- orthorhombic Nb2ZrC3 (Immm): r2SCAN+SOC V/N 11.8 Å³ per atom
- tetragonal Pd2Au (I4/mmm): r²SCAN N(E) within ~0.2 eV of EF 1.266 states/eV per atom, Fermi velocity averaged over the Fermi surface 3.082 10⁵ m/s
- Rb3LuBr5Cl (P1): r²SCAN V/N 38.8 Å³ per atom
- trigonal In2B2AsP3 (P3m1): r²SCAN N(E) within ~0.2 eV of EF 0.284 states/eV per atom
- tetragonal HfAg5 (P4/mmm): PET-OMAD-S (machine-learned potential) V/N 17.4 Å³ per atom
- Ge3Si2C (P3m1): LDA elastic modulus C33 238.8 GPa, elastic modulus C44 62.26 GPa, ν_VRH 0.229, Vickers hardness HV from an empirical formula 9.934 GPa, isotropic aggregate VP 6.424 km/s, polycrystalline transverse sound velocity 3.808 km/s
- orthorhombic KAu2PSe4 (I222), at 1.5 GPa: SevenNet-l3i5 (machine-learned potential) (remark: doubtful: it relaxed to a cell whose proportions differ from the given one's by over 8%) V/N 26.7 Å³ per atom
- trigonal Ga6P5Sb (P3m1): TPSS V/N 21.9 Å³ per atom
- SrPd2SiSb (I4mm): r²SCAN V/N 20.9 Å³ per atom
- orthorhombic AgAu2PSe4 (I222), at 1.5 GPa: evGW0@r2SCAN calculated smallest valence-to-conduction band gap at the same k-point 1.790 eV
- Mo3Se3S2Te (P1): rVV10 harmonic average of the effective mass of holes over crystal directions 0.593 m0, Voigt–Reuss–Hill shear modulus 18.56 GPa, Young's modulus (Voigt–Reuss–Hill average) 47.62 GPa, ν_VRH 0.282
- Pd4Ag3 (I4/mmm): PBEsol ΔHf -0.03 eV per atom
- NaF (I4/mmm): r2SCAN+rVV10 lowest ω_opt(Γ) (< 0 if imaginary) 102.9 1/cm
- trigonal Al2BPAs2 (P3m1), at 3 GPa: r²SCAN (remark: without LO-TO splitting) highest Γ-point phonon frequency 671 1/cm
- tetragonal MgAs2 (I4122): HSE06 calculated VBM–CBM gap 1.49 eV
- orthorhombic NbMoRhAl5 (Pmm2): vdW-DF (remark: doubtful: it includes the strain energy of another functional's geometry) ΔHf -0.39 eV per atom